crystal; symmetry; system; functional; remark; result
silver tetrafluoroaurate; Fddd, No. 70; -; r²SCAN; -; "EFG asymmetry (Ag) 0.05; electric field gradient Vzz at Au -28.1 ×10²¹ V/m²; EFG asymmetry (Au) 0.27; magnitude of the Au quadrupole coupling constant 371 MHz; highest-frequency Au NQR line 188 MHz"
TiN on InGaP2(001); -; -; r²SCAN with HSE06 band edges; "this method failed a lab check: a barrier's change between two contacts on one III–V crystal; this method failed a lab check: a barrier's change between two nitrides or other such compounds on Si or Ge"; ΦBp 0.68 eV
InV3O9; C2/c, No. 15; free holes; r²SCAN + spin-orbit coupling; The holes are so heavy that they may hop rather than move in bands, which the calculation assumes; "max. power factor/τ (T = 300 K) 5.5 ×10¹⁰ W/(m K² s); max. power factor/τ (T = 600 K) 7.1 ×10¹⁰ W/(m K² s); max. power factor/τ (T = 900 K) 7.9 ×10¹⁰ W/(m K² s)"
Sr2Rh3IrGe4; P-4m2, No. 115; 193Ir Mössbauer resonance; r²SCAN; -; "Mössbauer quadrupole splitting of iridium 0.58 mm/s; electric field gradient Vzz at Ir 3.77 ×10²¹ V/m²; EFG asymmetry (Ir) 0.00"
Co2Pd; Pnma, No. 62; -; r²SCAN + spin-orbit coupling; -; "m_orb(Pd) for M ∥ c 0.027 μ_B; m_orb(Pd) for M ∥ b 0.028 μ_B"
ZnTaO3F; P-1, No. 2; W-for-Ta substitution; r²SCAN with HSE06 band edges; -; "zero-phonon line (ZPL) for hole capture at q = 0 4.26 eV; Franck-Condon shift dFC for capture of a hole by a center of charge 0 1.40 eV; average phonon energy for hole capture in charge state 0 67 meV; crossing-point barrier for nonradiative multiphonon hole capture by the center in charge state 0 1.46 eV; luminescence peak if a centre of charge 0 captures a hole radiatively 2.86 eV; 300 K emission peak width (FWHM) for capture of a VBM hole by the 0 charge state 0.78 eV"
PuRhIrGe2; I-4m2; 193Ir Mössbauer spectrum; r²SCAN; -; "Mössbauer quadrupole splitting of iridium -0.53 mm/s; electric field gradient Vzz at Ir -3.45 ×10²¹ V/m²; EFG asymmetry (Ir) 0.06"
NiPd7; Fm-3m; -; r²SCAN; -; "average net Bader charge per Ni atom 0.46 e; average net Bader charge per Pd atom -0.07 e"
Rb2AuCdO; P2_1/m, No. 11; -; r²SCAN+rVV10; -; "electric field gradient Vzz at Au -33.1 ×10²¹ V/m²; EFG asymmetry (Au) 0.36; magnitude of the Au quadrupole coupling constant 438 MHz; highest-frequency Au NQR line 224 MHz"
BaIn2O4; P21/m; -; r²SCAN; -; hole-polaron mass m_pol 8.2 m0
TaNbRhIr; I-4m2, No. 119; -; r²SCAN; -; "electric field gradient Vzz at Ta -1.78 ×10²¹ V/m²; magnitude of the Ta quadrupole coupling constant 136 MHz; highest-frequency Ta NQR line 29.2 MHz; electric field gradient Vzz at Nb 0.36 ×10²¹ V/m²"
CuB2S4O16; P-1, No. 2; for T = 300 K; r²SCAN; -; "median phonon MFP for thermal transport 9.7 nm; median phonon scattering time for heat-carrying modes 4.4 ps"
Lu3ScO6; R-3; Zr on Sc's site, site 3b at 0 0 0.5; r²SCAN with HSE06 band edges; further charges may be stable; Ec − ε(-1/-3) 0.07 eV
TaFeIr2; P4/mmm, No. 123; -; r²SCAN + spin-orbit coupling; -; "magnetic anisotropy constant K 5.83 MJ/m³; MAE 2.1 meV per magnetic atom"
Pd2Pt2Au3; C2/m, No. 12; -; r²SCAN; -; "electric field gradient Vzz at Pt 4.00 ×10²¹ V/m²; EFG asymmetry (Pt) 0.90"
TaSi2 on CdZnTe2(110); -; -; r²SCAN with HSE06 band edges; "this method failed a lab check: a barrier's change between two contacts on one III–V crystal; this method failed a lab check: a barrier's change between two nitrides or other such compounds on Si or Ge"; ΦBn 0.43 eV
BaMg2IrGa; P4/mmm, No. 123; -; r²SCAN; -; atomic volume 25.1 Å³/atom
Y4RuIr; C2/c, No. 15; -; r²SCAN; -; "magnitude of the Ir quadrupole coupling constant 327 MHz; highest-frequency Ir NQR line 175 MHz"
V4WMn; P2/m; -; r²SCAN + spin-orbit coupling; -; "μ_orb of Mn (spins ∥ [−0.06 0 1]) 0.002 μ_B; Mn orbital moment for magnetization along the a axis 0.009 μ_B"
Na5Sr3; P4/mmm, No. 123; -; r²SCAN; -; average net Bader charge per Na atom 0.17 e
MoPt6Ag; P4/mmm, No. 123; -; r²SCAN; metallic, and in good metals electrons carry most of the heat; "bulk modulus divided by modulus of rigidity 2.84; longitudinal sound velocity vL 4.43 km/s; vt 2.17 km/s; average speed of sound 2.43 km/s; Debye characteristic temperature 291 K; minimum lattice thermal conductivity 0.79 W m-1 K-1"
Ag3PO4; P-43n; -; GW (G0W0 from r²SCAN); -; "calculated direct band gap 2.56 eV; calculated band-gap energy (incl. SOC) 2.40 eV; calculated smallest same-k valence-to-conduction gap with SOC 2.53 eV"
FeIr2Al4; R-3m; -; r²SCAN; -; "electric field gradient Vzz at Ir 4.39 ×10²¹ V/m²; EFG asymmetry (Ir) 0.00; magnitude of the Ir quadrupole coupling constant 86.7 MHz; highest-frequency Ir NQR line 43.3 MHz"
Rh5PtGa4; P4/mmm, No. 123; -; r²SCAN; -; "elastic stiffness C11 305 GPa; elastic stiffness C12 157 GPa; elastic stiffness C13 182 GPa; elastic stiffness C33 302 GPa; elastic stiffness C44 97.2 GPa; elastic stiffness C66 92.4 GPa"
hexagonal Ge2Sb2Te5; P-3m1; electrons; r²SCAN + spin-orbit coupling; The undoped crystal's own electrons and holes change the coefficient by 10 μV/K or more up to 10¹⁹ per cm³ at 300 K, up to 10²⁰ at 600 K and up to 10²¹ at 900 K, and the second set's often at heavier doping and lower temperature too. Those values, of which some even have their sign reversed, hang on the gap, and on giving electrons and holes the same relaxation time. r2SCAN usually makes a gap too narrow; "S (600 K, doping 1e+18 cm⁻³) 12 μV/K; S (600 K, doping 1e+19 cm⁻³) -3 μV/K"
CaInIrO6; P-31c; -; r²SCAN; -; "electric field gradient Vzz at Ir 11.0 ×10²¹ V/m²; EFG asymmetry (Ir) 0.00; magnitude of the Ir quadrupole coupling constant 218 MHz; highest-frequency Ir NQR line 109 MHz"
Ti12Nb6Ir; R-3, No. 148; -; r²SCAN; -; "electric field gradient Vzz at Ir -3.20 ×10²¹ V/m²; EFG asymmetry (Ir) 0.00"
Mg6PtGa2; P-62m, No. 189; -; r²SCAN; -; "electric field gradient Vzz at Pt 8.86 ×10²¹ V/m²; EFG asymmetry (Pt) 0.00"
Heusler Ni2NbSn; -; -; LAK; -; formation energy -0.10 eV per atom
SrPd2Pt3; P6/mmm; -; r²SCAN; -; "magnitude of the Pd quadrupole coupling constant 53.2 MHz; highest-frequency Pd NQR line 16.0 MHz; electric field gradient Vzz at Pt -12.4 ×10²¹ V/m²; EFG asymmetry (Pt) 0.79"
KC3O3; Fddd, No. 70; -; HSE06 + spin-orbit coupling; -; "intrinsic electrical conductivity in the a direction divided by the relaxation time at 900 K 0.00010 ×10¹⁸ per Ω m s; b-axis electrical conductivity per relaxation time σ/τ of the undoped material at 900 K 9.2e-05 ×10¹⁸ per Ω m s; c-axis electrical conductivity per relaxation time σ/τ of the undoped material at 900 K 0.00013 ×10¹⁸ per Ω m s"
natrotantite (Na2Ta4O11); -; Ta-site vacancy, site 6b, x/a = 0, y/b = 0, z/c = 0; r²SCAN with HSE06 band edges; -; number of singly occupied orbitals in the +3 charge state 2